1. low-cristobalite SiO2 (101) facet terminated by single silanols at 4.9/nm², C atom (in C3H9O3Si; bonded to 3 H and O; one of 3 alike) of the adsorbed product of the step O-H* + SiPh(OMe)3 → O-Si(OMe)3* + C6H6, adsorbed at a surface density of 0.61 × 10¹⁴ per cm²: r²SCAN on r²SCAN+rVV10 geometries (remark: the product may have lower forms) initial-state Bader charge of C (no core hole) 0.56 e, Bader charge of C with the core hole (hole charge included) -0.55 e, increase in the adsorbate's Bader electron population with the core hole (an overestimate of the charge transfer) 0.05, range of initial-state C 1s core-level shifts among like atoms (max − min) 0.20 eV
2. amorphous InGaZnO4 bearing 6.9 OH groups per square nanometer, C atom (bonded to 3 H and O) of intact adsorbed MeOH, adsorbed at a surface density of 0.86 × 10¹⁴ per cm²: r²SCAN on r²SCAN+rVV10 geometries (remark: one small patch, and a learned potential made the glass; the surface is metastable, as it has a lower form; at best metastable, as a reacted form is lower) initial-state Bader charge of C (no core hole) 0.41 e, Bader charge of C with the core hole (hole charge included) -0.60 e, increase in the adsorbate's Bader electron population with the core hole (an overestimate of the charge transfer) 0.14
3. monoclinic HfO2 (-111) surface after fluorination (18.3 × 10¹⁴ F atoms/cm²), C atom (bonded to 2 O and C) of intact adsorbed acetic acid, adsorbed at a surface density of 0.76 × 10¹⁴ per cm²: r²SCAN on r²SCAN+rVV10 geometries (remark: the surface is metastable, as it has a lower form; a bond of the surface opens) initial-state Bader charge of C (no core hole) 1.59 e
4. clean Ru(0001) surface, C atom (bonded to 3 F and C) of intact adsorbed CF3COOH, adsorbed at a surface density of 0.99 × 10¹⁴ per cm²: r²SCAN on r²SCAN+rVV10 geometries initial-state Bader charge of C (no core hole) 1.83 e, Bader charge of C with the core hole (hole charge included) 0.87 e, increase in the adsorbate's Bader electron population with the core hole (an overestimate of the charge transfer) 0.56
5. bare, unpassivated NiSi(010) (space group No. 62, Pnma setting, b shortest), C atom (bonded to 3 H and C) of intact adsorbed HNEtMe, adsorbed at a surface density of 0.89 × 10¹⁴ per cm²: r²SCAN on r²SCAN+rVV10 geometries (remark: the thin slab distorts; the surface is metastable, as it has a lower form) initial-state Bader charge of C (no core hole) 0.04 e
6. O-covered Mo(110) (0.50 ML, threefold sites, 2×1), C atom (bonded to 3 H and C; one of 2 alike) of intact adsorbed acetone, adsorbed at a surface density of 0.89 × 10¹⁴ per cm²: r²SCAN on r²SCAN+rVV10 geometries initial-state Bader charge of C (no core hole) -0.03 e, Bader charge of C with the core hole (hole charge included) -1.14 e, increase in the adsorbate's Bader electron population with the core hole (an overestimate of the charge transfer) 0.66
7. bare AlN (10-10) substrate, C atom (in C2H6Al; bonded to 3 H and Al, and to Al of the surface) of reacted AlMe3 (split into C2H6Al (on Al and N) and CH3 (on Al)), adsorbed at a surface density of 1.08 × 10¹⁴ per cm²: r²SCAN on r²SCAN+rVV10 geometries (remark: other products may be lower) initial-state Bader charge of C (no core hole) -0.96 e, Bader charge of C with the core hole (hole charge included) -1.48 e, increase in the adsorbate's Bader electron population with the core hole (an overestimate of the charge transfer) 0.17
8. amorphous Al2O3 with 7.2 OH per nm², C atom (bonded to 3 H and Al; one of 2 alike) of intact adsorbed AlHMe2, coverage 0.90 per nm²: r²SCAN on r²SCAN+rVV10 geometries (remark: one small patch, and a learned potential made the glass; the surface is metastable, as it has a lower form; a bond of the surface opens) initial-state Bader charge of C (no core hole) -0.70 e, Bader charge of C with the core hole (hole charge included) -1.35 e, increase in the adsorbate's Bader electron population with the core hole (an overestimate of the charge transfer) 0.08, range of initial-state C 1s core-level shifts among like atoms (max − min) 0.22 eV
9. clean Rh(111) surface, C atom (bonded to 3 F, and to Rh of the surface) of intact adsorbed CF3, adsorbed at a surface density of 1.01 × 10¹⁴ per cm²: r²SCAN on r²SCAN+rVV10 geometries initial-state Bader charge of C (no core hole) 1.67 e, Bader charge of C with the core hole (hole charge included) 0.89 e, increase in the adsorbate's Bader electron population with the core hole (an overestimate of the charge transfer) 0.70
10. H–Si(100)(2×1) with one Si–H bond per dimer atom, C atom (in C2H6N; bonded to 3 H and N; one of 2 alike) of the adsorbed product of the step Si-H* + HfCp(NMe2)3 → Si-NMe2* + HfH(C5H5)(NMe2)2, adsorbed at a surface density of 0.85 × 10¹⁴ per cm²: r²SCAN on r²SCAN+rVV10 geometries (remark: the product may have lower forms) initial-state Bader charge of C (no core hole) 0.39 e, Bader charge of C with the core hole (hole charge included) -0.75 e, increase in the adsorbate's Bader electron population with the core hole (an overestimate of the charge transfer) 0.18
11. bare TiN (100) substrate, C atom (in CH3O2S; bonded to 3 H and S) of reacted MeSO3H (split into CH3O2S (on Ti) and OH (on Ti)), adsorbed at a surface density of 0.86 × 10¹⁴ per cm²: r²SCAN on r²SCAN+rVV10 geometries (remark: other products may be lower) initial-state Bader charge of C (no core hole) -0.19 e
12. bare Cu(111), C atom (bonded to 3 H and Si; one of 3 alike) of intact adsorbed SiMe3(OMe), coverage 1.14 per nm²: r²SCAN on r²SCAN+rVV10 geometries initial-state Bader charge of C (no core hole) -0.76 e, range of initial-state C 1s core-level shifts among like atoms (max − min) 0.18 eV
13. gaseous (tert-butylimido)tris(ethylmethylamido)tantalum (Ta(NtBu)(NEtMe)3), C atom (bonded to 3 H and N; one of 3 alike), single molecule in vacuum: r²SCAN on r²SCAN+rVV10 geometries initial-state Bader charge of C (no core hole) 0.36 e, Bader charge of C with the core hole (hole charge included) -0.73 e, range of initial-state C 1s core-level shifts among like atoms (max − min) 0.33 eV
14. p(2×2)-O/Ir(111) (0.25 ML, fcc hollow), C atom (in C3H5O; bonded to O and C, and to O of the surface) of reacted EtCOOH (split into C3H5O (on Ir and O) and OH (on Ir)), adsorbed at a surface density of 0.98 × 10¹⁴ per cm²: r²SCAN on r²SCAN+rVV10 geometries (remark: other products may be lower) initial-state Bader charge of C (no core hole) 1.60 e, Bader charge of C with the core hole (hole charge included) 0.42 e, increase in the adsorbate's Bader electron population with the core hole (an overestimate of the charge transfer) 1.30
15. OH-terminated 4H-SiC(0001) (one OH per surface Si atom), C atom (in C3H9Si; bonded to 3 H and Si; one of 3 alike) of the adsorbed product of the step O-H* + SiMe3(NMe2) → O-SiMe3* + HNMe2, adsorbed at a surface density of 1.02 × 10¹⁴ per cm²: r²SCAN on r²SCAN+rVV10 geometries (remark: an idealized termination; the product may have lower forms) initial-state Bader charge of C (no core hole) -0.72 e, Bader charge of C with the core hole (hole charge included) -1.39 e, increase in the adsorbate's Bader electron population with the core hole (an overestimate of the charge transfer) 0.09, range of initial-state C 1s core-level shifts among like atoms (max − min) 0.30 eV
16. titanium nitride Ti2N (space group P4_2/mnm), V_N–C complex, C adjacent to 6 Ti: r²SCAN C Bader charge -2.34 e, Bader atomic volume of carbon 14.3 Å³
17. Nb (space group Im-3m), interstitial C (C_i) diffusion, at the top of the highest barrier on the 3D diffusion pathway, 4 Nb neighboring C: r²SCAN C Bader charge -1.64 e, Bader atomic volume of carbon 11.4 Å³
18. adsorbate-free CoSi2(111) cut to expose an intact Si-Co-Si sandwich layer, C atom (bonded to 2 O, and to Co of the surface) of intact adsorbed CO2, adsorbed at a surface density of 0.91 × 10¹⁴ per cm²: r²SCAN on r²SCAN+rVV10 geometries initial-state Bader charge of C (no core hole) 1.22 e, Bader charge of C with the core hole (hole charge included) 0.23 e, increase in the adsorbate's Bader electron population with the core hole (an overestimate of the charge transfer) 1.03
19. clean W(110) surface, C atom (in C5H5; bonded to H and 2 C, and to W of the surface; C-C 1.47 to 1.49 Å, C-surface W 2.14 Å; one of 2 alike) of the adsorbed product of the step RuCp2 → Ru(C5H5)* + C5H5*, adsorbed at a surface density of 0.88 × 10¹⁴ per cm²: r²SCAN on r²SCAN+rVV10 geometries (remark: the product may have lower forms) initial-state Bader charge of C (no core hole) -0.27 e, Bader charge of C with the core hole (hole charge included) -1.21 e, increase in the adsorbate's Bader electron population with the core hole (an overestimate of the charge transfer) 0.88, range of initial-state C 1s core-level shifts among like atoms (max − min) 0.09 eV
20. Co (space group Fm-3m), one carbon atom captured by a single vacancy, FM, C coordinated by 5 Co: RPBE C Bader charge -0.81 e, Bader atomic volume of carbon 9.0 Å³, magnetic moment on the C atom 0.12 μB, change in total magnetic moment relative to the perfect crystal -4.3 μB
21. bare monoclinic ZrO2(-111), C atom (bonded to O and Mo, and to O of the surface) of intact adsorbed Mo(CO)6, coverage 0.75 per nm²: r²SCAN on r²SCAN+rVV10 geometries initial-state Bader charge of C (no core hole) 1.24 e, Bader charge of C with the core hole (hole charge included) 0.40 e, increase in the adsorbate's Bader electron population with the core hole (an overestimate of the charge transfer) 0.71
22. gaseous (2,4-dimethylpentadienyl)(ethylcyclopentadienyl)ruthenium (Ru(EtCp)(dmpd)), C atom (bonded to 2 H, C and Ru; one of 2 alike), single molecule in vacuum: r²SCAN on r²SCAN+rVV10 geometries initial-state Bader charge of C (no core hole) -0.09 e, Bader charge of C with the core hole (hole charge included) -1.17 e
23. bare RuAl (110) substrate, C atom (in C2H6FSi; bonded to 3 H and Si; one of 2 alike) of reacted SiMe3F (split into C2H6FSi (on Ru) and CH3 (on Ru)), adsorbed at a surface density of 1.00 × 10¹⁴ per cm²: r²SCAN on r²SCAN+rVV10 geometries (remark: other products may be lower) initial-state Bader charge of C (no core hole) -0.69 e, Bader charge of C with the core hole (hole charge included) -1.36 e, increase in the adsorbate's Bader electron population with the core hole (an overestimate of the charge transfer) 0.59
24. bare (0001)-oriented β-Si3N4 surface, C atom (bonded to H and 2 C, and to N of the surface; C-C 1.55 to 1.57 Å, C-surface N 1.49 Å) of intact adsorbed aniline, adsorbed at a surface density of 0.67 × 10¹⁴ per cm²: r²SCAN on r²SCAN+rVV10 geometries (remark: the surface is metastable, as it has a lower form) initial-state Bader charge of C (no core hole) 0.41 e, Bader charge of C with the core hole (hole charge included) -0.63 e, increase in the adsorbate's Bader electron population with the core hole (an overestimate of the charge transfer) 0.74